[transition-state theory on r²SCAN+rVV10] adsorbate-free Si(001)-(2×1), reaction SiH4(g) → SiH3* + H* (dissociative adsorption; SiH3 goes to the Ge atom and H to the Si atom) at neighbouring atoms of two dimers in one row (bare Si and bare Ge), 2.36 nm² cell (remark: this method missed its lab check on barriers; a state with two lone dangling bonds may have a lower, spin-polarized form): log10 of the rate constant of crossing the barrier in s⁻¹ (from the adsorbed state, 800 °C) = 10.1, log10 of the rate constant of crossing the barrier in s⁻¹ (from the adsorbed state, 1000 °C) = 10.5
[transition-state theory on RPBE//r²SCAN+rVV10] Si(001)-(2×1) with no spectator adsorbates around the reaction site, reaction Ga(C2H5)2* → GaC2H5* + H* + C2H4(g) (β-hydride elimination; the group's β H atom goes to a surface Si atom that is three or more bonds from its site) at the two atoms of one dimer (Si-Ga(C2H5)2 and Si-H), 2.36 nm² cell (remark: not checked against measurements; the surface rearranged as it relaxed): log10 of the rate constant of crossing the barrier in s⁻¹ (from the start of the path, 400 °C) = 10.2, log10 of the rate constant of crossing the barrier in s⁻¹ (from the start of the path, 600 °C) = 10.7, log10 of the rate constant of crossing the barrier in s⁻¹ (from the start of the path, 800 °C) = 11.0, log10 of the rate constant of crossing the barrier in s⁻¹ (from the start of the path, 1000 °C) = 11.3
[transition-state theory on r²SCAN+rVV10] bare (110) facet of IrO2, etch step CH3Cl(g) → CH3 (on 1 Ir) + Cl (on 1 Ir) (CH3Cl breaking its C-Cl bond), 1.20 nm² cell (remark: not checked against measurements): log10 of the rate constant of crossing the barrier in s⁻¹ (from the adsorbed state, 25 °C) = -1.2, log10 of the rate constant of crossing the barrier in s⁻¹ (from the adsorbed state, 250 °C) = 4.4, log10 of the rate constant of crossing the barrier in s⁻¹ (from the adsorbed state, 600 °C) = 7.5
[transition-state theory on r²SCAN+rVV10] α-cristobalite SiO2(101) with 4.9 single silanols per nm², reaction O-Ru(EtCp)* + H2O + H2O → O-Ru(OH)* + EtCpH + H2O (co-reactant's ligand exchange; following O-H* + Ru(EtCp)(dmpd) → O-Ru(EtCp)* + Hdmpd; the grafted Ru is bonded to one O and one OH of the surface; dmpd = 2,4-dimethylpentadienyl), 1.63 nm² cell (remark: this method missed its lab check on barriers; a lower path may exist; a spin crossing wasn't calculated; the products lie above the transition state): log10 of the rate constant of crossing the barrier in s⁻¹ (from the adsorbed state, 100 °C) = -3.4, log10 of the rate constant of crossing the barrier in s⁻¹ (from the adsorbed state, 200 °C) = 0.0, log10 of the rate constant of crossing the barrier in s⁻¹ (from the adsorbed state, 300 °C) = 2.2, log10 of the rate constant of crossing the barrier in s⁻¹ (from the adsorbed state, 400 °C) = 3.7
[transition-state theory on r²SCAN+rVV10] Ge(100)-(2×1), with one H on each dimer atom, etch step (*Ge)2(*GeH)GeF + HF(g) + H2O(g) → (*Ge)(*GeH)GeF2 + *GeH + H2O(g) (HF breaking the Ge-Ge back bond, with H2O as the proton's relay), 1.28 nm² cell (remark: this method missed its lab check on barriers): log10 of the rate constant of crossing the barrier in s⁻¹ (from the adsorbed state, 25 °C) = -12.8, log10 of the rate constant of crossing the barrier in s⁻¹ (from the adsorbed state, 250 °C) = -1.9, log10 of the rate constant of crossing the barrier in s⁻¹ (from the adsorbed state, 600 °C) = 4.0
[transition-state theory on HSE06-D3(BJ)//r²SCAN+rVV10] hydroxylated rutile SnO2(110), with 4.7 terminal OH and 4.7 bridging OH per nm², reaction O-H* + O-InMe2* → (O)2InMe* + CH4 (later ligand exchange; following O-H* + InMe3 → O-InMe2* + CH4; the grafted In is bonded to one O and one OH of the surface), 1.29 nm² cell (remark: r2SCAN+rVV10 missed its lab check on barriers; sensitive to the slab's thickness): log10 of the rate constant of crossing the barrier in s⁻¹ (100 °C) = -2.1, log10 of the rate constant of crossing the barrier in s⁻¹ (200 °C) = 1.2, log10 of the rate constant of crossing the barrier in s⁻¹ (300 °C) = 3.3, log10 of the rate constant of crossing the barrier in s⁻¹ (400 °C) = 4.8
[transition-state theory on rev-vdW-DF2//r²SCAN+rVV10] clean GaN(11-20) surface, reaction Al (adatom) + Ga (top layer) → Al (top layer) + Ga (adatom) (an adatom's exchange into the top layer), 1.14 nm² cell (remark: not checked against measurements; its electronic state is in doubt): log10 of the rate constant of crossing the barrier in s⁻¹ (700 °C) = 6.5, log10 of the rate constant of crossing the barrier in s⁻¹ (900 °C) = 7.6, log10 of the rate constant of crossing the barrier in s⁻¹ (1100 °C) = 8.3
[transition-state theory on HSE06-D3(BJ)//r²SCAN+rVV10] 4H-SiC(11-20) with all other sites capped by H, reaction PH2* → PH* + H* (decomposition of an adsorbed fragment; the group's H moves to a surface C atom that is bonded to its site) at two bonded surface atoms (Si-PH2 and bare C), 1.07 nm² cell (remark: r2SCAN+rVV10 missed its lab check on barriers): log10 of the rate constant of crossing the barrier in s⁻¹ (1100 °C) = 9.5, log10 of the rate constant of crossing the barrier in s⁻¹ (1350 °C) = 10.0, log10 of the rate constant of crossing the barrier in s⁻¹ (1600 °C) = 10.5
[transition-state theory on rev-vdW-DF2//r²SCAN+rVV10] AlN(10-10), outermost Al atoms each bonded to one NH2, outermost N atoms each bonded to one H, reaction N-H* + N-AlMe(OiPr)* → (N)2Al(OiPr)* + CH4 (later ligand exchange; following N-H* + AlMe2(OiPr) → N-AlMe(OiPr)* + CH4; the grafted Al is bonded to one N and one NH2 of the surface), 0.93 nm² cell (remark: r2SCAN+rVV10 missed its lab check on barriers; may be largely strain): log10 of the rate constant of crossing the barrier in s⁻¹ (100 °C) = -6.5, log10 of the rate constant of crossing the barrier in s⁻¹ (200 °C) = -2.5, log10 of the rate constant of crossing the barrier in s⁻¹ (300 °C) = 0.2, log10 of the rate constant of crossing the barrier in s⁻¹ (400 °C) = 2.1
[transition-state theory on HSE06-D3(BJ)//r²SCAN+rVV10] clean AlAs(110), reaction Zn (adatom) + Al (top layer) → Zn (top layer) + Al (adatom) (an adatom's exchange into the top layer), 1.36 nm² cell (remark: not checked against measurements): log10 of the rate constant of crossing the barrier in s⁻¹ (400 °C) = 0.6, log10 of the rate constant of crossing the barrier in s⁻¹ (550 °C) = 2.8, log10 of the rate constant of crossing the barrier in s⁻¹ (700 °C) = 4.3
[transition-state theory on rev-vdW-DF2//r²SCAN+rVV10] H-terminated Ge(110), reaction H* + H* → H2(g) (recombinative desorption) at two bonded surface atoms (Ge-H and Sn-H), 1.36 nm² cell (remark: r2SCAN+rVV10 missed its lab check on barriers; a higher saddle may lie on the way; the surface rearranged as it relaxed): log10 of the rate constant of crossing the barrier in s⁻¹ (300 °C) = -0.3, log10 of the rate constant of crossing the barrier in s⁻¹ (400 °C) = 1.8, log10 of the rate constant of crossing the barrier in s⁻¹ (500 °C) = 3.3
[transition-state theory on rev-vdW-DF2//r²SCAN+rVV10] non-crystalline InGaZnO4 bearing 6.9 surface OH groups per nm², reaction O-GaCl2* + H2O → O-GaCl(OH)* + HCl (co-reactant's ligand exchange; following O-H* + GaCl3 → O-GaCl2* + HCl; the grafted Ga is bonded to one O and one OH of the surface), 1.16 nm² cell (remark: r2SCAN+rVV10 missed its lab check on barriers; one patch of a glass that a learned potential made; the barrier may be largely the molecule's release from another site; the products lie above the transition state): log10 of the rate constant of crossing the barrier in s⁻¹ (from the adsorbed state, 300 °C) = 5.0, log10 of the rate constant of crossing the barrier in s⁻¹ (from the adsorbed state, 400 °C) = 6.3
[transition-state theory on r²SCAN+rVV10] RuAl(110), terrace coverage 1.0 Br/nm², etch step *Al + *Br → AlBr(g) (the Al is an adatom, and takes Br from the terrace), 1.00 nm² cell (remark: not checked against measurements; r2SCAN+rVV10's magnetism here may be an artefact; the products lie above the transition state): log10 of the rate constant of crossing the barrier in s⁻¹ (25 °C) = 3.3, log10 of the rate constant of crossing the barrier in s⁻¹ (250 °C) = 7.3, log10 of the rate constant of crossing the barrier in s⁻¹ (600 °C) = 9.4
[transition-state theory on r²SCAN+rVV10] otherwise clean Si(001)-2×1 with one Sn atom in the nearest top site of the same kind that isn't bonded to the site, reaction H* + H* → H2(g) (recombinative desorption) at neighbouring atoms of two dimers in one row (Si-H and Si-H), 2.36 nm² cell (remark: this method missed its lab check on barriers; a bare dimer is flat rather than buckled in some state): log10 of the rate constant of crossing the barrier in s⁻¹ (400 °C) = -2.4, log10 of the rate constant of crossing the barrier in s⁻¹ (600 °C) = 1.4, log10 of the rate constant of crossing the barrier in s⁻¹ (800 °C) = 3.8, log10 of the rate constant of crossing the barrier in s⁻¹ (1000 °C) = 5.4
[transition-state theory on rev-vdW-DF2//r²SCAN+rVV10] β-Si3N4(0001) with 6.0 NH2 and 6.0 NH per nm², reaction N-H* + N-SiH3* → (N)2SiH2* + H2 (later ligand exchange; following N-H* + SiH3(NiPr2) → N-SiH3* + HNiPr2; the grafted Si is bonded to one NH of the surface), 1.50 nm² cell (remark: r2SCAN+rVV10 missed its lab check on barriers): log10 of the rate constant of crossing the barrier in s⁻¹ (100 °C) = -16.5, log10 of the rate constant of crossing the barrier in s⁻¹ (200 °C) = -10.6, log10 of the rate constant of crossing the barrier in s⁻¹ (300 °C) = -6.8, log10 of the rate constant of crossing the barrier in s⁻¹ (400 °C) = -4.1
[transition-state theory on r²SCAN+rVV10] a-Al2O3 with F at an areal density of 7.2 × 10¹⁴ cm⁻², etch step *AlF2 + *O + HF(g) + HF(g) → *AlF2-F + *O-H + HF(g) (HF splitting its H-F bond over AlF2 and O, with a second HF as the proton's relay), at a site with one Al that starts bonded to F at 1.65, F at 1.72, O at 1.79 and O at 1.82 Å, 1.11 nm² cell (remark: not checked against measurements; a higher saddle may lie on the way; a lower path may exist; one patch of a glass that a learned potential made; one site of one small amorphous model; the barrier may be largely the molecule's release from another site; the products lie above the transition state; the surface is metastable, as it has a lower form): log10 of the rate constant of crossing the barrier in s⁻¹ (from the adsorbed state, 25 °C) = -3.8, log10 of the rate constant of crossing the barrier in s⁻¹ (from the adsorbed state, 250 °C) = 3.6, log10 of the rate constant of crossing the barrier in s⁻¹ (from the adsorbed state, 600 °C) = 7.5